## α-KO$_8$W$_2$Yb
revPBE results
average volume per atom: 14.1 Å³ per atom

## cubic perovskite KO$_3$Ta
r2SCAN+rVV10 results
theoretical electronic band gap: 2.63 eV
lab value: band gap 3.5 eV (perovskite, approximate)

## filled skutterudite Fe$_4$LaSb$_{12}$
PBE0 results
average volume per atom: 23.2 Å³ per atom

## rock-salt TmAs (Fm-3m)
r2SCAN results
lattice parameter a: 5.718 angstrom
lab value: a = 5.711 Å (NaCl type)